Calculated properties

ordered Sn₀.₂₅Si₀.₅Ge₀.₂₅O₂ (C2) (+2.4% uniaxial strain along [010]) was studied in PBEsol, where its longest center-to-vertex distance in the O coordination polyhedron equals 1.745 Å and its mean ε_trans equals -0.328 %.
NbVO₄ (Cmmm) (+2.25% biaxial strain in the (001) plane) was studied in PBEsol (remark: not the ground state), where its longest center-to-vertex distance in the O coordination polyhedron equals 2.030 Å and its relative change in the (001) interplanar spacing equals -2.451 %.
Ba₃ZrTi₂O₉ (Cmmm) (+3% uniaxial strain along [100]) was studied in PBE, where its longest center-to-vertex distance in the O coordination polyhedron equals 2.146 Å and its mean ε_trans equals -0.645 %.
Within PBE, GeSiO4 (Cmmm) (+1% uniaxial strain along [100]) is found to have a longest center-to-vertex distance in the O coordination polyhedron of 1.961 Å and a mean ε_trans of -0.108 %.
Within PBEsol, BaPbSn₂O₆ (Amm2) (+0.5% biaxial strain in the (001) plane) is found to have a longest center-to-vertex distance in the O coordination polyhedron of 2.081 Å and a relative change in the (001) interplanar spacing of -0.338 %.
Within PBEsol, SnSi₂O₆ (C222) (+3% biaxial strain in the (001) plane) is found to have a longest center-to-vertex distance in the O coordination polyhedron of 1.635 Å and a relative change in the (001) interplanar spacing of -4.189 %.
AuO₂ (Cmcm) (+0.8% uniaxial strain along [100]) was studied in PBE+D3(BJ), where its longest center-to-vertex distance in the O coordination polyhedron equals 1.992 Å and its mean ε_trans equals -0.470 %.
Within rev-vdW-DF2, BaPbO₂ (Pma2) (+3% uniaxial strain along [100]) is found to have a longest center-to-vertex distance in the O coordination polyhedron of 2.249 Å and a mean ε_trans of -0.804 %.
Within PBEsol, CaPbTi₂O₆ (Pmm2) is found to have a longest center-to-vertex distance in the O coordination polyhedron of 2.002 Å.
Within rev-vdW-DF2, MoTeO₆ (Pmn2₁) is found to have a longest center-to-vertex distance in the O coordination polyhedron of 2.002 Å.
Within PBEsol, CuSnO2 (Imma) (+1% biaxial strain in the (100) plane) is found to have a longest center-to-vertex distance in the O coordination polyhedron of 1.934 Å and a relative change in the (100) interplanar spacing of -0.341 %.
Within PBEsol, SnSiO4 (Cmmm) (-2% biaxial strain in the (001) plane) is found to have a longest center-to-vertex distance in the O coordination polyhedron of 2.244 Å and a relative change in the (001) interplanar spacing of 1.441 %.
Within PBEsol, ordered Ba₀.₅Sr₀.₅RuO₃ (Imm2) (at 5 GPa) is found to have a longest center-to-vertex distance in the O coordination polyhedron of 1.977 Å and a change in cell volume of -2.524 %.
K₂WO₄ (C2/m) (at 6 GPa) was studied in PBEsol, where its longest center-to-vertex distance in the O coordination polyhedron equals 1.801 Å and its change in cell volume equals -14.34 %.
Ta₂O₅ (Cmmm) (-0.8% uniaxial strain along [100]) was studied in r²SCAN, where its longest center-to-vertex distance in the O coordination polyhedron equals 2.217 Å and its mean ε_trans equals 0.230 %.
Within PBEsol, GeSiSb₂O (Cc) (-2% uniaxial strain along [001]) is found to have a longest center-to-vertex distance in the O coordination polyhedron of 1.871 Å and a mean ε_trans of -0.878 %.
CdInAlO₄ (Imma) (-1.2% biaxial strain in the (001) plane) was studied in PBE, where its longest center-to-vertex distance in the O coordination polyhedron equals 2.229 Å and its relative change in the (001) interplanar spacing equals 1.431 %.
Within PBE, InGa3O6 (Cm) (-2% uniaxial strain along [100]) is found to have a longest center-to-vertex distance in the O coordination polyhedron of 2.224 Å and a mean ε_trans of 0.584 %.
rhombohedral BiAlO₃ (+1.2% uniaxial strain along [0001]) was studied in PBEsol (remark: doubtful), where its longest center-to-vertex distance in the O coordination polyhedron equals 1.981 Å.
ordered Mg₀.₂₅Zn₀.₇₅O (Cc) (-1% biaxial strain in the (001) plane) was studied in r²SCAN, where its longest center-to-vertex distance in the O coordination polyhedron equals 1.988 Å and its relative change in the (001) interplanar spacing equals 1.103 %.
Hf2ZrTiO8 (Cm) (at 4 GPa) was studied in r²SCAN, where its longest center-to-vertex distance in the O coordination polyhedron equals 2.178 Å and its change in cell volume equals -1.994 %.
TiRuO₄ (P2₁/c) (+1% biaxial strain in the (010) plane) was studied in PBE, where its longest center-to-vertex distance in the O coordination polyhedron equals 2.079 Å and its relative change in the (010) interplanar spacing equals -0.918 %.
Within PBE, TiSi₂O₆ (C2) (at 7.5 GPa) is found to have a longest center-to-vertex distance in the O coordination polyhedron of 1.809 Å and a change in cell volume of -19.73 %.
Within PBE, WO3 (Cmcm) (+4.5% shear strain between [001] and [100]) is found to have a longest center-to-vertex distance in the O coordination polyhedron of 1.911 Å.